Calculated properties

La6SiGe2Se3 [P-1], Sn substituting for Ge, 1 in 6 by r2SCAN => calculated HOMO-LUMO gap 0.000 eV
In7P2Sb5 [Cm] by MS1 => calculated HOMO-LUMO gap 0.000 eV
CsCl-type ScCo by HSE12s (remark: doubtful: the moment doesn't fit the electron count, so bands are partly filled on this k-mesh) => calculated HOMO-LUMO gap 0.000 eV, maximum spin magnetic moment on a single atom 1.628 Bohr magnetons
Ga23GeSe12S12 [P31m] by HSE06+D3(BJ) => calculated HOMO-LUMO gap 0.211 eV, maximum spin magnetic moment on a single atom 0.174 Bohr magnetons
8H-SiC, In_Si (site 3 of 4), doped with 12.5% indium by HSE06 => calculated HOMO-LUMO gap 0.000 eV
Ag4TeO4S [P213], I substituting for S, 1 in 4 by HISS => calculated HOMO-LUMO gap 1.284 eV, net spin magnetic moment per cell 1 Bohr magnetons, maximum spin magnetic moment on a single atom 0.323 Bohr magnetons
Ba2Ag2AsSb [P-6m2], Si_As, 1 out of 4 by r2SCAN+SOC => calculated HOMO-LUMO gap 0.000 eV
Y2Sc2GaN5 (yttrium scandium gallium nitride) [R3m], Mn_Sc (site 2 of 2), 1 out of 6 by HSE06 => calculated HOMO-LUMO gap 1.269 eV, net spin magnetic moment per cell 4 Bohr magnetons, maximum spin magnetic moment on a single atom 3.745 Bohr magnetons
Zr2Sn2S3Se5 [P3m1], As_Se (site 2 of 5), 1 out of 20 by optB86b-vdW (remark: doubtful: the moment doesn't fit the electron count, so bands are partly filled on this k-mesh) => calculated HOMO-LUMO gap 0.000 eV
Engel's salt (KMgH9C2O10), neutral Vac_H (site 4 of 5), 46 atoms per supercell by DD-RSH-CAM => calculated HOMO-LUMO gap 7.277 eV, net spin magnetic moment per cell 1 Bohr magnetons, maximum spin magnetic moment on a single atom 0.448 Bohr magnetons
YInO3 [P63cm], Pt substituting for In, 1 in 6 by PBEsol => calculated HOMO-LUMO gap 0.148 eV
BaLa2O4 [Fd-3m], Rb substituting for Ba, 1 in 4 by DD-r2SCANH => calculated HOMO-LUMO gap 0.000 eV, net spin magnetic moment per cell 1 Bohr magnetons, maximum spin magnetic moment on a single atom 0.117 Bohr magnetons
InAl3P3As [Pmm2], neutral P-on-In antisite, 32-atom cell by GW (G0W0 from r2SCAN) (remark: doubtful: the k-points may have missed a band edge, or a crossing of bands) => calculated HOMO-LUMO gap 0.559 eV
RuGa2 [Fddd], Re substituting for Ru, 1 in 16 by HLE16 => calculated HOMO-LUMO gap 0.000 eV
Si7Ge2Sn5 [Cm], neutral Vac_Si (site 1 of 7), 42 atoms per supercell by HSE06 (remark: doubtful: the moment doesn't fit the electron count, so bands are partly filled on this k-mesh) => calculated HOMO-LUMO gap 0.000 eV, net spin magnetic moment per cell 1 Bohr magnetons, maximum spin magnetic moment on a single atom 0.122 Bohr magnetons
WMoS2Te2 [R3m], Cr_Mo, 1 out of 4 by PBEsol => calculated HOMO-LUMO gap 0.000 eV